AsP3O4F4 [No. 1] / HSE06+D3(BJ) / computed E_g 5.1 eV
ScIn2AlN4 [No. 38], under 12 GPa pressure / HSE06 / computed E_g 2.6 eV
NbAuAl [P-6m2] / HISS / computed E_g 0.0 eV
Sr2RuH6 [No. 225], (001) plane strained biaxially by +3% / HSE06 / computed E_g 3.6 eV
SrMgSe2 [No. 160], with the lattice vectors of CaMgSe2 / HSE12s / computed E_g 3.0 eV
Ca3Sn2GeTe6 [P1] / r2SCAN / computed E_g 0.8 eV
ScInAlN3 [P3m1], -1.5% uniaxial strain along [1-100] / TPSS / computed E_g 1.7 eV
TaCo3Zn2 [No. 123] / HSEsol (remark: doubtful: the cell isn't fully relaxed) / computed E_g 0.0 eV